DFT results

Calculations on the reaction [C4H11O3P]* + Ru(PhEt)(Et-chd) → [C4H11O3P]Ru(PhEt)* + Et-chd (Ru(PhEt)(Et-chd) = (1-ethyl-1,4-cyclohexadiene)(ethylbenzene)ruthenium) at a full inhibitor layer of butylphosphonic acid (bound by BuPO3H2 → PC4H10O3* + ½ H2; 5.7 per nm²) on bare Ru(0001) (1.57 nm² cell) with r2SCAN+rVV10 (remark: not checked against measurements; from a constrained structure, not a true saddle; its electronic state is in doubt; the reference layer relaxed to a lower form) yield a transition-state energy relative to the separated reactants of 6.24 eV.
Calculations on the reaction Si-O + HCl → Si-Cl + H-O of one molecule with one Si-O bond in Si36F8O68 model of FSG (SiOF) containing 7 atom % F (at one 1.62 Å bond picked for a low product, with the attacked Si bonded to 1 F and 3 O, and the leaving O to 2 Si at an angle of 135° to the bond) with r2SCAN on r2SCAN+rVV10 geometries (remark: barely checked against measurements; the glass is a bond-switching model; probably about 0.2 eV too low, to judge by coupled cluster on molecules) yield a barrier height ΔE‡ relative to the infinitely separated molecule and glass of 1.42 eV and an Ea (from the molecule's lowest state next to the bond) of 1.58 eV.
Calculations on the reaction [C6H6N]* + HfCl4 → Cl* + [C6H6N]HfCl3 at a full inhibitor layer of aniline (bound by aniline + OH* → C6H6N* + H2O; 4.2 per nm²), less one molecule per cell, on amorphous HfO2 with 6.7 OH per nm² (1.19 nm² cell) with HSE06-D3(BJ)//r2SCAN+rVV10 (remark: not checked against measurements; from a constrained structure, not a true saddle; one patch of a glass that a learned potential made; the products lie above the transition state) yield a transition-state energy relative to the separated reactants of -0.24 eV.
Calculations on the reaction RuO4 → RuO4* (in which the surface's Si-N bond parts) at a full inhibitor layer of acetylacetone (enol) (bound by Hacac + NH2* → C5H7O2* + NH3; 3.4 per nm²) on non-crystalline Si3N4 with 4.3 surface NH2 and 4.3 surface NH per square nanometer (surface cell area 1.16 nm²) with rev-vdW-DF2//r2SCAN+rVV10 (remark: not checked against measurements; from a constrained structure, not a true saddle; its edge-sharing tetrahedra may be unusually reactive; one patch of a glass that a learned potential made; the slab has a lower form) yield a transition-state energy relative to the separated reactants of 2.60 eV, an activation barrier from the adsorbed state of 3.00 eV and a ΔETS, inhibited minus uninhibited surface, each at its best site of 2.27 eV.
Calculations on the reaction AlMe2(OiPr) → AlC4H10O* + CH3* (AlMe2(OiPr) = isopropoxodimethylaluminium) at a full inhibitor layer of butanethiol (bound by BuSH → C4H9* + S* + ½ H2; 2.7 per nm²), less one molecule per cell, on bare W(110) (1.48 nm² cell) with optB88-vdW//r2SCAN+rVV10 (remark: not checked against measurements) yield a transition-state energy relative to the separated reactants of -1.89 eV, an activation barrier from the adsorbed state of 0.26 eV, a ΔETS, inhibited minus uninhibited surface, each at its best site of 0.65 eV and a reaction energy with the products still adsorbed, referenced to the separated reactants of -2.13 eV.
Calculations on the reaction O-H* + HfCl4 → O-HfCl3* + HCl at a full inhibitor layer of (dimethylamino)trimethylsilane (bound by SiMe3(NMe2) + H* → SiC3H9* + C2H7N; 3.9 per nm²), less one molecule per cell, on a-Ta2O5 slab with 4.7 surface OH per nm² (surface cell area 1.27 nm²) with ωB97M-V//r2SCAN+rVV10 (remark: not checked against measurements; one patch of a glass that a learned potential made; the slab has a lower form) yield a transition-state energy relative to the separated reactants of 0.06 eV, an activation barrier from the adsorbed state of 1.04 eV, a ΔETS, inhibited minus uninhibited surface, each at its best site of 1.44 eV, a reaction energy with the products still adsorbed, referenced to the separated reactants of -0.05 eV and a ΔE_rxn (separated reactants → separated products) of -0.36 eV.
With HSE06-D3(BJ)//r2SCAN+rVV10, we obtain for the reaction MoCl5 → MoCl4* + Cl* at a full inhibitor layer of trichloro(propyl)silane (bound by Si(nPr)Cl3 + H* → SiC3H7Cl2* + HCl; 2.7 per nm²), less one molecule per cell, on a-Al2O3 slab with 7.2 surface OH per nm² (surface cell area 1.11 nm²) (remark: not checked against measurements; one patch of a glass that a learned potential made; the slab has a lower form) a transition-state energy relative to the separated reactants of -0.30 eV, an activation barrier from the adsorbed state of 1.24 eV, a ΔETS, inhibited minus uninhibited surface, each at its best site of 1.66 eV and a reaction energy with the products still adsorbed, referenced to the separated reactants of -0.76 eV.
Calculations on the reaction O-[C3H9Si]* + ZnEt2 → O-ZnEt* + [C3H9Si]Et (ZnEt2 = diethylzinc) at a full inhibitor layer of (dimethylamino)trimethylsilane (bound by SiMe3(NMe2) + H* → SiC3H9* + C2H7N; 2.8 per nm²), less one molecule per cell, on a-SiO2 slab with 4.1 surface OH per nm² (surface cell area 1.45 nm²) with r2SCAN+rVV10 (remark: not checked against measurements; one patch of a glass that a learned potential made; the slab has a lower form) yield a transition-state energy relative to the separated reactants of 1.42 eV, an activation barrier from the adsorbed state of 2.21 eV, a reaction energy with the products still adsorbed, referenced to the separated reactants of -0.52 eV and a ΔE_rxn (separated reactants → separated products) of 0.05 eV.
With HSE06-D3(BJ)//r2SCAN+rVV10, we obtain for the reaction O-[C5H13O2Si]* + Hf(NMe2)4 → O-Hf(NMe2)3* + [C5H13O2Si]NMe2 (Hf(NMe2)4 = tetrakis(dimethylamido)hafnium) at a full inhibitor layer of trimethoxy(propyl)silane (bound by Si(nPr)(OMe)3 + H* → SiC5H13O2* + CH4O; 2.0 per nm²) on amorphous WO3 with 4.1 OH per nm² (a model of tungsten's native oxide) (1.46 nm² cell) (remark: not checked against measurements; from a constrained structure, not a true saddle; its electronic state is in doubt; one patch of a glass that a learned potential made) a transition-state energy relative to the separated reactants of 1.79 eV and an activation barrier from the adsorbed state of 2.41 eV.
Calculations on the reaction [C6H6N]* + TiCl4 → Cl* + [C6H6N]TiCl3 at a full inhibitor layer of aniline (bound by aniline + OH* → C6H6N* + H2O; 2.7 per nm²) on a-TiO2 slab with 4.1 surface OH per nm² (surface cell area 1.46 nm²) with HSE06-D3(BJ)//r2SCAN+rVV10 (remark: not checked against measurements; a lower path may exist; from a constrained structure, not a true saddle; one patch of a glass that a learned potential made; the products lie above the transition state; the top may be a constrained point on the way into the layer) yield a transition-state energy relative to the separated reactants of -0.84 eV.
Calculations on the reaction Ru(tmm)(CO)3 → Ru(tmm)(CO)2* + CO* (Ru(tmm)(CO)3 = tricarbonyl(trimethylenemethane)ruthenium) at a full inhibitor layer of 1,2,4-triazole (bound by triazole → C2H2N3* + ½ H2; 5.6 per nm²), less one molecule per cell, on bare TiN(100) surface (surface cell area 1.78 nm²) with r2SCAN+rVV10 (remark: not checked against measurements; a higher saddle may lie on the way; an unconfirmed saddle; its electronic state is in doubt) yield a transition-state energy relative to the separated reactants of 1.01 eV, an activation barrier from the adsorbed state of 1.98 eV and a ΔETS, inhibited minus uninhibited surface, each at its best site of 1.78 eV.
With r2SCAN on r2SCAN+rVV10 geometries, we obtain for the reaction Si-O + HF → Si-F + H-O of one molecule with one Si-O bond in amorphous MgSiO3 (at one 1.61 Å bond picked as typical, with the attacked Si bonded to 4 O, and the leaving O to 2 Si and 1 Mg at angles of 126° and 130° to the bond) (remark: barely checked against measurements; a learned potential made the glass; other bonds change too; probably about 0.2 eV too low, to judge by coupled cluster on molecules; the search is unsure in glasses with a metal; the attacked bond doesn't fully break; a higher saddle may lie on the way) a barrier height ΔE‡ relative to the infinitely separated molecule and glass of 1.40 eV.
With rev-vdW-DF2//r2SCAN+rVV10, we obtain for the reaction Ru(EtCp)2 → C14H17Ru* + H* (by C-H scission; Ru(EtCp)2 = bis(ethylcyclopentadienyl)ruthenium) at a full inhibitor layer of aniline (bound by aniline → C6H6N* + ½ H2; 5.4 per nm²), less one molecule per cell, on bare Cu(111) slab (surface cell area 1.48 nm²) (remark: not checked against measurements) a transition-state energy relative to the separated reactants of 1.89 eV, an activation barrier from the adsorbed state of 2.50 eV, a ΔETS, inhibited minus uninhibited surface, each at its best site of 1.55 eV and a reaction energy with the products still adsorbed, referenced to the separated reactants of 1.53 eV.
Calculations on the reaction Zr-O + H2 → Zr-H + H-O of one molecule with one Zr-O bond in amorphous ZrO2 (at one 2.16 Å bond picked for a low product, with the attacked Zr bonded to 6 O, and the leaving O to 3 Zr at angles of 101° and 102° to the bond) with r2SCAN+rVV10 (remark: barely checked against measurements; a learned potential made the glass; other bonds change too; probably about 0.2 eV too low, to judge by coupled cluster on molecules; the search is unsure in glasses with a metal; the attacked bond doesn't fully break; includes a lasting rearrangement of the glass) yield a barrier height ΔE‡ relative to the infinitely separated molecule and glass of 1.19 eV.
With optB88-vdW//r2SCAN+rVV10, we obtain for the reaction Mo(C6H6)2 → Mo(C6H6)* + C6H6* on bare Co(0001) (0.84 nm² cell) (remark: r2SCAN+rVV10 missed its lab check on barriers; a higher saddle may lie on the way; a structure isn't fully relaxed; crowded by its periodic images; the saddle covers only part of the step) a transition-state energy relative to the separated reactants of -1.19 eV.
With r2SCAN+rVV10, we obtain for the reaction [C2H5O]* + HfCl4 → Cl* + [C2H5O]HfCl3 at a full inhibitor layer of ethanol (bound by EtOH + OH* → C2H5O* + H2O; 5.6 per nm²), less one molecule per cell, on Cu2O(100) with 5.6 bridging OH per nm² (a model of copper's native oxide) (1.43 nm² cell) (remark: not checked against measurements; from a constrained structure, not a true saddle) a transition-state energy relative to the separated reactants of -0.27 eV and an activation barrier from the adsorbed state of 0.75 eV.